Calculated properties

According to r²SCAN+rVV10, Hf₀.₅Zr₀.₅O₂ in the tetragonal P42/nmc structure with Ni replacing 6.25% of the cations, charge-balanced by vacancies on 3.12% of the O sites (zero pressure, one Hf₁₅Zr₁₅Ni₂O₆₂ SQS) has an average Bader charge of Ni of 1.31 e, an average Bader charge of Hf of 2.73 e, an average Bader charge of Zr of 2.69 e and an average Bader charge of O of -1.35 e.
At the r²SCAN+rVV10 level, polar orthorhombic HfO₂ (space group 29) with cation-site Ni at 6.25% and compensating O vacancies on 3.12% of the O sublattice (zero pressure, one Hf₃₀Ni₂O₆₂ SQS) shows an average Bader charge of Ni of 1.30 e, an average Bader charge of Hf of 2.73 e and an average Bader charge of O of -1.36 e.
At the r2SCAN meta-GGA level, the amorphous form of Ni₅₀Zr₅₀ (without spin polarization) (remark: a learned potential made the glass) shows a mean Bader charge of Ni of -1.28 e and a mean Bader charge of Zr of 1.28 e.
At the r2SCAN meta-GGA level, cubic Ni₃Al (Pm3̄m, #221) (remark: run without spin, though r2SCAN would give the crystal moments) shows an average Bader charge of Ni of -0.68 e and an average Bader charge of Al of 2.03 e.